Calculations on antimony vacancies in zinc blende GaSb (q = +3, without phonon-carrier scattering) with r2SCAN + T-matrix and Boltzmann transport (remark: this method missed its lab check on dopants that give free carriers; the defect's scattering is probably a little low; a lower structure may have been missed; this charge state may not be the stable one) yield a lattice thermal conductivity at 300 K for a defect concentration of 1 × 10¹⁷ cm⁻³ of 36.0 W/m-K, a lattice component of the thermal conductivity at 300 K with 1 × 10¹⁸ defects per cm³ of 33.6 W/m-K, a lattice thermal conductivity (LTC) with 1 × 10^19 defects/cm^3 at T = 300 K of 23.0 W/m-K, a lattice contribution to the thermal conductivity at 300 K with 1 × 10²⁰ defects per cm³ of 9.41 W/m-K and a κ_L at 300 K with 1 × 10²¹ defects/cm³ of 2.79 W/m-K. With PBEsol ΔSCF on r2SCAN+rVV10 geometries, we obtain for a surface Y atom (bonded to 5 O, and to F of the adsorbate; 0.9 Å below the adsorbate-free surface's top heavy atom; one of 2 alike) beside reacted MoF6 (split into F5Mo (on O and Y) and F (on Y)) on (111)-oriented bixbyite Y2O3 with a bare surface (at a coverage of 0.52/nm²) (remark: its lab check passed, but had no case like this; its calibration, in a metal, may not carry over; other products may be lower; less sure for a transition metal in a compound) a binding energy E_b of the yttrium 3d5/2 level with respect to the vacuum level of the surface without adsorbates (calibrated to one measured line) of 161.01 eV. With HSE06 on r2SCAN geometries, we obtain for an H atom (of a hydroxyl; nearest O at 1.000 and 1.68 Å; its O has Ga at 1.96 Å (which has 3 O), Zn at 2.01 Å (5 O), Zn at 2.20 Å (4 O)) at an O vacancy holding two H (charge +2; as one H on metal and a hydroxyl; the missing O was bonded to 2 Ga and 2 Zn; nearest metals Zn at 1.5 Å, Ga at 1.9 Å, Zn at 2.2 Å, Ga at 2.3 Å and Ga at 3.3 Å) in amorphous indium gallium zinc oxide with an atomic ratio of In:Ga:Zn = 1:3:2 (remark: such values missed their lab check, which had only other elements; a learned potential made the glass) a nuclear quadrupole coupling constant C_Q of ²H of 0.196 MHz and an EFG tensor asymmetry of 0.07. Calculations on Te-site As next to Te-site P in cubic CdTe (charge +2, C1 symmetry, local vibrational mode: the 2nd highest of 5 found about its light atoms, mainly a stretch of Cd-P) with RPBE at r2SCAN's lattice (remark: the defect has a further local mode, which wasn't calculated) yield an ω_harm (64-site cell, 1 k-point) of 319 cm-1. With rev-vdW-DF2, we obtain for the band of the C-C stretch of CH3 bonded to C (mixed with the wag of CH2 bonded to C and Si; one mode per cell) at the reacting site after the step N-H* + Si(nPr)(OMe)3 → N-Si(nPr)(OMe)2* + MeOH on β-Si3N4(0001) (NH2: 6.0 nm⁻², NH: 6.0 nm⁻²) (cell area 1.5 nm²) (remark: such values missed their lab check in r2SCAN+rVV10; the product may have lower forms) a harmonic frequency ω of 1022 cm-1. With r²SCAN, we obtain for an O atom (bonded to 1 In, 1 Ga and 2 Zn; 3.44 Å from the defect) at an O vacancy holding one H (charge -1; as H on metal; the missing O was bonded to 1 Ga and 2 Zn; nearest metals Zn at 1.2 Å, Zn at 1.8 Å, Ga at 1.9 Å, Zn at 3.3 Å and Ga at 3.8 Å) in low-density a-InGaZnO4 model with ρ = 5.53 g·cm⁻³ (remark: not checked against measurements; a learned potential made the glass; it may ionize in a larger cell; metals trap two of the electrons, and in HSE06 such forms are almost never as stable as charge +1; without the cell's charged background, about 0.2 eV higher per unit of positive charge; with the core hole its sign may differ) an O 1s XPS binding energy shift (initial-state approximation) referenced to the mean of all O sites in the defect-free film of 0.29 eV and an initial-state oxygen 1s core-electron binding energy minus that of the same atom without the defect of -0.12 eV. Calculations on solid Fe(C19H33)(C5H5) (C19H33 has SMILES CCCCCCCCCCCCCCc1ccc[cH-]1) (C2/c phase, molecular solid, 4 formula units in each primitive cell) with rev-vdW-DF2 yield a dens. of 1.251 g/cm³ and a unit cell dimension along the unique axis of 7.663 Å. Calculations on Tc on In's site in bixbyite In2O3 (Ia-3) (on the In site with 6 O neighbours at a mean 2.19 Å, net spin 1 μB at charge +3 and 2 μB at charge +2) with HISS + one-dimensional multiphonon theory with HSE06 coupling (remark: other routes probably dominate; depends on where the coupling is taken; such values missed their lab check badly, and real capture can be far faster) yield an electron capture cross-section σ_n at 300 K via direct multiphonon emission, defect charge q = +3 before capture of 6.5e-20 cm². Calculations on BCl3/Cu(110), clean surface (not dissociated, surface concentration 0.93E14 cm-2) with r2SCAN+rVV10 yield a surface deformation energy of 0.08 eV, an adsorbate strain energy (distortion/interaction analysis) of 1.94 eV, an interaction energy between the distorted adsorbate and distorted surface of -3.41 eV, an E_c^nl contribution to E_ads of -0.46 eV, a change in zero-point energy upon adsorption of -0.02 eV and a highest harmonic vibrational frequency of the adsorbate of 649 cm-1. Calculations on the recoil ejection of F from the surface of initially clean Ge(100)-p(2×2) (asymmetric dimers) with 6.3 F/nm² added (outermost F atom with 1 F-Ge bond to the surface, recoil along the outward surface normal, 1.28 nm² cell, 0 K) with RPBE on r2SCAN geometries (remark: the same calculation in r2SCAN missed its lab check on differences between elements' cohesive energies) yield a rigid dissociation energy for loss of neutral F (no atoms relaxed) of 4.46 eV. With r2SCAN+rVV10, we obtain for a CuInP2S6-type monolayer of CuBiP2S6 (in a form with the mobile ion in the middle plane, moved towards the phosphorus, on the polar form's lattice) (remark: not checked against measurements) an energy relative to the polar phase of 227.15 meV per 10-atom cell. With r2SCAN+rVV10, we obtain for the band of the skeletal bend at CH bonded to two C and Pt (mixed with the symmetric Pt-C stretch of CH3 bonded to Pt; the higher in wavenumber of 2 such; one mode per cell) at the reacting site after the step Pt(MeCp)Me3 → Pt(MeCp)Me2* + Me* on Ru(0001) covered by a quarter monolayer of hcp-hollow O in a (2×2) structure (cell area 1.0 nm²) (remark: such values missed their lab check in r2SCAN+rVV10; the product may have lower forms) a harmonic frequency ω of 560 cm-1 and a harmonic wavenumber ν̃ of the deuterated analogue (D instead of H) of 507 cm-1. Calculations on aqueous-phase rupture of the Si–Ge linkage in Si(OH)3-GeH3, a cluster mimicking SiGe, by OH⁻ in the presence of N(CH3)4⁺ (3 more waters included explicitly, 1 mol dm⁻³ etchant with its components already associated, proceeds associatively) with r2SCAN-D4/SMD//B3LYP-D4 (remark: this method missed its lab check; the change with temperature is unreliable; ωB97M-V's barriers for Ge and SiGe are far above those from measured etch rates) yield a log10(k_Eyring/s⁻¹) per bond at 80 °C with 1 mol/L pre-associated etchant of 3.7. Calculations on a surface Ta atom (bonded to 3 N, and to O of the adsorbate; level with the adsorbate-free surface's top heavy atom) beside reacted EtOH (split into C2H5O (on Ta) and H (on Ta)) on bare θ-TaN(0001), ending in Ta (at a coverage of 1.12/nm²) with r2SCAN+rVV10 (remark: the surface is metastable, as it has a lower form; other products may be lower) yield a length of the shortest tantalum–nitrogen bond of 2.22 Å, a largest bond length d(Ta–N) of 2.26 Å and a distance from surface Ta to the bonded O atom of the adsorbate of 2.07 Å. Calculations on the reaction OH* + H* → O* + H2(g) (elimination from an adsorbed fragment; the group's H leaves with the other site's H) at two neighbouring top atoms (In-OH and In-H) on H-passivated InN(0001), except at the reaction site (H adatoms at 0.75 per surface atom, 1.30 nm² cell) with transition-state theory on RPBE//r2SCAN+rVV10 (remark: not checked against measurements; the surface rearranged as it relaxed) yield a decadic logarithm of the kinetic constant for passing over the barrier, k in s⁻¹, at 400 °C of 3.7, a decadic logarithm of the kinetic constant for passing over the barrier, k in s⁻¹, at 550 °C of 5.3 and a decadic logarithm of the kinetic constant for passing over the barrier, k in s⁻¹, at 700 °C of 6.4. Calculations on Bi at a substitutional site next to Te at a substitutional site in diamond cubic Si (Fd-3m) (net magnetization 0 μB (q = +1), 1 μB (q = 0)) with DD-r2SCAN (remark: it has rearranged away from the named sites) yield a (+1/0) CTL above the VBM of 0.99 eV and a (+1/0) CTL below the CBM of 0.16 eV. With rev-vdW-DF2, we obtain for CH3NH* → CH3N* + H*, Al/Cu-terminated η2-CuAl(001), axes b < c < a a length of the breaking N-H bond in the transition state of 1.69 Å, a magnitude of the imaginary frequency at the transition state in the rigid-slab approximation of 1043 cm-1, a net charge on the adsorbate at the saddle point (Bader partitioning) of -1.47 e and a change in forward activation energy on including zero-point energy of -0.25 eV. With r2SCAN+rVV10 on r2SCAN geometries, we obtain for interstitially incorporated Ir in amorphous Zn2SiO4 (charge -1, Fermi level at the gap centre, ⟨lowest-energy site⟩ averaged over the simulation cells) (remark: not checked against measurements; a learned potential made the glass) a solution energy with respect to elemental bulk Ir of 4.05 eV and a formation energy with μ_Ir set to the energy of an isolated Ir atom of -3.53 eV. Calculations on Pd impurity in NbSi2 (P6222) (chemical potentials bounded by the elemental phases or spontaneous vacancy formation, competing compounds not considered) with optB86b-vdW on r2SCAN geometries (remark: not checked against measurements) yield an equilibrium interstitial diffusion activation energy Q in the Nb-rich limit, measured from its lowest-energy site of 3.62 eV and an equilibrium interstitial diffusion activation energy Q in the Si-rich limit, measured from its lowest-energy site of 3.58 eV. Calculations on the reaction Ca-O + HF → Ca-F + H-O of one molecule with one Ca-O bond in vitreous CaMgSi2O6 (3 typical bonds, averaged) with PBE0-D3(BJ) on r2SCAN+rVV10 geometries (remark: the same calculation in r2SCAN+rVV10 missed its lab check on reaction energies; a learned potential made the glass; the search is unsure in glasses with a metal; many such bonds gave no path; at some sites the attacked bond doesn't fully break; at some sites it includes a lasting rearrangement of the glass) yield an overall reaction energy from the free gas molecule and guest-free glass to the product (negative if downhill) of 0.00 eV. With r2SCAN on r2SCAN+rVV10 geometries, we obtain for a Ti atom (in F3Ti; bonded to 3 F, and to 2 O of the surface) of the adsorbed product of the step O-H* + TiF4 → O-TiF3* + HF on hydroxylated anatase TiO2(001), with 4.7 terminal OH per nm² (coverage 0.78 per nm²) (remark: the real surface's full reconstruction is left out; the product may have lower forms) a net Bader charge of the titanium atom in the ground state of 2.39 e. With harmonic transition-state theory on RPBE//rev-vdW-DF2, we obtain for the decomposition of MoCl4* to MoCl3* + Cl* over silicon-terminated Mo3Si(110) with preadsorbed hydrogen (14.8 atoms/nm²) (surface cell area 1.35 nm²) (remark: the saddle has no imaginary mode on a rigid slab; the layer rearranges into a higher form than its reference, and a lower one may exist; may be too fast, as any rise to the separated fragments isn't counted) a log₁₀ of the reaction probability per gas-surface collision at 300 °C, without blocking by the layer of -1.8. With r2SCAN with half a core hole, we obtain for an O atom (neighbours Ga at 1.84 Å (which has 4 O), Zn at 1.90 Å (4 O), Zn at 1.98 Å (4 O)) in amorphous Ga-Zn-O with Ga:Zn = 1:5 (pristine, quenched model 2, 1 eV broadening, energies calibrated against the measured ZnO peak) (remark: such values missed their lab check; a learned potential made the glass) an E_onset (O K-edge, σ = 0.25 Mb) of 532.02 eV, a center of gravity of the O K-edge absorption from 528 to 548 eV of 538.74 eV and an energy of the sole O K-edge XANES peak of 537.1 eV. Calculations on an O atom (bonded to 2 Si at 1.62 Å with an angle of 141°; 2.0 Å from the defect's centre; 1.8 Å into the amorphous SiO2 from the interface) at a Si dangling bond (backed by two O and one Si) with added F (charge 0; 1.7 Å into the amorphous SiO2 from the interface) in a stack of SiO2 on Si0.75Ge0.25(110) strained to Si with HSE06 ΔSCF (remark: atoms' shifts narrowly missed their lab check; one small model of the interface) yield an O 1s XPS peak shift toward higher binding energy from the average position inside the amorphous SiO2 before the defect is introduced of -0.42 eV. With LAK on r2SCAN geometries, we obtain for a Zn atom (bonded to 4 O at 1.92 to 2.03 Å) (the lower in coupling of 2 such) in amorphous In-Ga-Zn oxide (In:Ga:Zn = 5:1:6) (defect-free, quenched sample 6) (remark: such values missed their lab check; a learned potential made the glass) a ⁶⁷Zn quadrupole coupling C_Q (eQV_zz/h) of -20.5 MHz. With r2SCAN+rVV10, we obtain for a loss peak (mostly the O-H stretch of hydrogen-bonded OH bonded to Si) in the infrared difference spectrum (after less before, reacting groups only, field normal to the surface, 20 cm-1 line width) of the step O-HfCl3* + N2H4 → O-HfCl2(NHNH2)* + HCl (earlier: HfCl4 binds at O-H and loses Cl as HCl) on hydroxylated α-cristobalite SiO2(101) (single silanols, 4.9 OH/nm²) (cell area 1.6 nm²) (remark: not checked against measurements; the product may have lower forms) an integrated IR intensity of a single line as high as the loss peak, per cell of 110 km/mol. Calculations on Ag at the Cu(111)/W(110) coincidence interface (Γ = 1/1.11 atoms/nm², 10:8 interface supercell, twisted by 5.3°, W lattice strained -0.3% and -2.3%) with r²SCAN (remark: not checked against measurements; an idealized interface, with no sites tried inside the W; the conductor would break within itself first) yield an E_seg^FS (solute on the W fracture surface vs. substitutional in bulk Cu, negative if bound) of -0.62 eV. Calculations on the reaction Ru(tmm)(CO)3* → Ru(tmm)(CO)2* + CO* on Al-terminated RuAl(100) precovered with 3.1 CH3CH(CH2)CH3 per nm² (1.61 nm² cell, tmm: trimethylenemethane) with optB88-vdW//rev-vdW-DF2 (remark: the same calculation in rev-vdW-DF2 missed its lab check on clean surfaces' barriers) yield an intrinsic activation energy of the surface step, from the adsorbed reactant of 0.60 eV and a TS energy shift, covered minus clean surface, gas-referenced of 0.48 eV. With PBEsol on HSE06 geometries, we obtain for Hf-site Sc in HfSiO4 (I41/amd) (charge 0, spin 1/2, about C1 symmetry, nucleus: Sc with 8 O at 2.08 to 2.71 Å, part of the defect, 2.71 Å from the atom with the most spin) (remark: not checked against measurements; a lower, rearranged state exists) a ⁴⁵Sc quadrupolar coupling constant C_Q of -18.5 MHz. Calculations on Co (P63/mmc) (in tension along [2-1-13], other stresses relaxed) with r²SCAN (remark: not checked against measurements; this functional wrongly puts hcp cobalt above fcc, which may make its peak early; in PBEsol an instability sets in before the peak) yield an engineering strain at the peak of the tensile stress–strain curve of 7.0 %. With RPBE//r2SCAN+rVV10, we obtain for the removal of one surface atom as MgBr2(g) on originally bare MgO(100) in which 5.7 O per nm² were replaced by 2 Br apiece (1.41 nm² surface cell) (remark: not checked against measurements; a rebuilt layer, which a real surface needn't reach; an upper bound) an energy required for removal at the least strongly held site found, any ligands being taken from the surface of 1.57 eV. With r²SCAN, we obtain for GaP:Ge (F-43m, [Ge] = 1.5×10²¹ cm⁻³, 6.25% of the P sublattice) (periodic dopants in charge state q = 0, undoped lattice parameters from r2SCAN, w/o SOC) (remark: not checked against measurements) a ΔE on doping of the lowest split VBM level of -0.717 eV, a Bloch spectral weight of the lowest level of the split VBM of 14 %, a change in energy with doping of the next-to-lowest level arising from valence band edge splitting of 0.313 eV and a share of the valence-band-edge spectral weight in the second-lowest split level of 85 %.